Computed values

Crystal & Symmetry & measured & Functional & Bulk modulus [GPa] \\
\hline
Na3Cl2I & P-3m1, trigonal & - & PET-MAD-S 1.6 (machine-learned potential) & 24 \\
bcc sodium & - & bulk modulus 6.8 GPa (isothermal) & r2SCAN & 8 \\
cubic perovskite lead metastannate & - & - & PW91 & 138 \\
PdSi & Pm-3m & - & PBE & 150 \\
fcc palladium & - & bulk modulus 193 GPa (fcc, 298 K, from elastic constants) & PBE & 168 \\
Pb2TeSe & P4/mmm, tetragonal & - & rev-vdW-DF2 & 45 \\
Ru6PtNiSi4 & Pm & - & PET-OMat-S (machine-learned potential) & 237 \\
cubic PZO & - & PbZrO3 (Pbam): bulk modulus 102 GPa & PBEsol & 169 \\